Calculated properties

Compound & Symmetry & Method & Remark & Result \\
\hline
Cs₂PdI₆ & Fm3̄m & r2SCAN+rVV10 & - & elastic constant C11 21.5 GPa; elastic constant C12 11.8 GPa; elastic constant C44 10.4 GPa \\
SrEuGeSe₄ & Ama2 & r2SCAN+rVV10 & - & EFG tensor eigenvalue V_zz for Sr -5.38 ×10²¹ V/m²; η_Q(Sr) 0.09; modulus of the strontium nuclear quadrupole coupling e²Qq/h 39.7 MHz; highest nuclear quadrupole resonance frequency of strontium 6.61 MHz; EFG tensor eigenvalue V_zz for Eu -14.0 ×10²¹ V/m²; η_Q(Eu) 0.16 \\
Ca₂CmSbO₆ & Pc & DFT-r2SCAN & - & Sb–O nearest-neighbor distance 1.98 Å; Ca–O nearest-neighbor distance 2.25 Å; Cm–O nearest-neighbor distance 2.32 Å \\
Rb₃Y₂ScSe₆ & C2/m & r2SCAN+rVV10 & - & m_e*[010] 0.55 m_e; electron effective mass at 4° from the a axis 0.57 m_e; electron effective mass in a direction tilted 4 degrees from the perpendicular to the ab plane 0.86 m_e \\
Li₄Rh₂TlIn & P4̄m2 & DFT-r2SCAN & - & Fermi-level density of states g(E_F) in the presence of SOC 0.34 per eV per atom \\
Rb2ZnPu3O12 & R-3m & DFT-r2SCAN & - & valence-band separation E_v1 − E_v2 within the VBM spin channel 0.46 eV \\
ZrPt₅Au₂ & Fmmm & DFT-r2SCAN & - & ΔE_f -0.49 eV per atom \\
La₃Mg₂Pd₂Si₄ & Immm & DFT-r2SCAN & - & ρλ product along the least favorable axis 50.4 ×10⁻¹⁶ Ω m² \\
TiV3Zn2C2 & P3m1 & DFT-r2SCAN & - & Ti 3d projected DOS at the Fermi level (states/eV per Ti atom) 1.06; V 3d projected DOS at the Fermi level (states/eV per V atom) 1.11; Zn 3d projected DOS at the Fermi level (states/eV per Zn atom) 0.025; C 2p projected DOS at the Fermi level (states/eV per C atom) 0.055 \\
Mg₂FeIr₅Si₂ & P4/mbm & DFT-r2SCAN & - & calculated fundamental gap including spin–orbit effects 0.00 eV \\
Nb₂MnSi₃ & P6₃/mmc & DFT-r2SCAN & - & absorptive part ε_2 of the interband dielectric function averaged from 800 to 2500 nm 38 \\
SrCa₂Au₆ & Immm & DFT-r2SCAN & - & mean atoms-in-molecules (AIM) charge on Sr 1.46 e; mean atoms-in-molecules (AIM) charge on Ca 1.44 e; mean atoms-in-molecules (AIM) charge on Au -0.72 e \\
Ba₃Ag₂Zn₂ & Immm & DFT-r2SCAN & - & Ba 5d projected DOS at the Fermi level (states/eV per Ba atom) 1.12; Ag 4d projected DOS at the Fermi level (states/eV per Ag atom) 0.026; Zn 3d projected DOS at the Fermi level (states/eV per Zn atom) 0.005 \\
Ba₂CuMoO₆ & C2 & r2SCAN+U & - & convex hull distance ΔE_hull 35 meV atom⁻¹; calculated density 6.34 g/cm^3 \\
K₂Nd₂US₆ & C2/m & DFT-HSE06 & 4f levels left out & calculated band gap 2.65 eV \\
Sc₂PtAu & Amm2 & DFT-r2SCAN & - & spectral extent of optical hyperbolicity 0.00 eV; absorptive part ε_2 of the interband dielectric function averaged from 800 to 2500 nm 41 \\
Ni6Sb & R-3m & DFT-r2SCAN & - & density of states at the Fermi level 0.83 per eV per atom \\
SmIr₂P₂ & P4/nmm & DFT-r2SCAN & - & ΔE_f -1.13 eV per atom \\
LaMgSb2 & P4/nmm & r2SCAN+rVV10 & - & Mg–Sb nearest-neighbor distance 2.92 Å; Sb–Sb nearest-neighbor distance 3.15 Å; La–Sb nearest-neighbor distance 3.31 Å \\
Sc2PdIn & P4/mmm & DFT-r2SCAN & - & elastic constant C11 135 GPa; elastic constant C12 65.7 GPa; elastic constant C13 78.2 GPa; elastic constant C33 103 GPa; elastic constant C44 51.3 GPa; elastic constant C66 47.6 GPa \\
calcite CaCO₃ & R3̄c & r2SCAN shifted to the HSE06 gap & - & photon energy hν at the 1 per micron onset of direct absorption 7.60 eV; calculated energy difference ΔE (absorption onset minus band gap) 0.47 eV; photon energy hν at the 10 per micron onset of direct absorption 7.66 eV; optical absorption coefficient for vertical transitions at a wavelength of 589 nm 0.00 per μm; ideal solar conversion efficiency of a 0.5 micron thick PV cell without phonon-assisted absorption 0.0 % \\
Cs6Br3ClF2 & C2/m & r2SCAN+rVV10 & - & hole effective mass along b 5.7 m_e; a-axis hole effective mass 7.9 m_e; effective mass of holes along c* 24 m_e \\
CaMg₇Zn₅ & Imm2 & DFT-r2SCAN & - & elastic constant C44 33.8 GPa; elastic constant C55 32.3 GPa; elastic constant C66 31.5 GPa \\
Sc₃PdZn₈ & R3m & DFT-r2SCAN & - & optical absorption per unit volume of a small spherical particle in water between 400 and 700 nm 19 μm²/μm³; optical absorption per unit volume of a small spherical particle in water between 700 and 1350 nm 4.8 μm²/μm³ \\
FeAuO & Cm & DFT-r2SCAN & metallic, and in good metals electrons carry most of the heat & bulk-to-shear modulus ratio 3.39; longitudinal speed of sound 2.78 km s⁻¹; shear wave velocity 1.28 km s⁻¹; average acoustic velocity 1.44 km s⁻¹; Debye temperature 177 K; glass limit of κ_lat 0.51 W/(m·K) \\
LaAu₃Al₄ & P4/mmm & DFT-r2SCAN & - & volume 19.9 Å³/atom \\
Ba₂MnRuO₆ & C2/m & r2SCAN+U & - & ΔE_f -2.34 eV per atom \\
C₁₇H₁₅BrO₃ & P1̄ & r2SCAN+rVV10 & - & per-atom electron population of the occupied C(2p) states 2.7; centroid of the occupied C 2p PDOS (E_VBM = 0) -5.50 eV; per-atom electron population of the occupied H(1s) states 0.7; centroid of the occupied H 1s PDOS (E_VBM = 0) -6.07 eV; per-atom electron population of the occupied O(2p) states 4.3; centroid of the occupied O 2p PDOS (E_VBM = 0) -4.62 eV \\
YRh4B4 & P42/n & DFT-r2SCAN & - & unscreened Drude ħω_p 2.37 eV; minimum principal-axis bare plasma energy ħω_p,min 1.89 eV; lowest plasmon energy 20.52 eV; absorptance averaged over the solar spectrum in the opaque limit 48 %; T_lum (film thickness 10 nm) 23 %; spectral extent of optical hyperbolicity 0.00 eV \\
FeCoP & P4/nmm & DFT-r2SCAN & - & mean atoms-in-molecules (AIM) charge on Fe 0.63 e; mean atoms-in-molecules (AIM) charge on Co 0.05 e; mean atoms-in-molecules (AIM) charge on P -0.69 e \\
La3CoSi3 & P-1 & DFT-r2SCAN & - & Co–Si nearest-neighbor distance 2.32 Å; Si–Si nearest-neighbor distance 2.45 Å; La–Co nearest-neighbor distance 2.95 Å; La–Si nearest-neighbor distance 2.99 Å \\
Sr₂PAt & R3̄m & r2SCAN+rVV10 & - & effective hole mass parallel to the ab plane 2.6 m_e; m_h* along c 3.9 m_e \\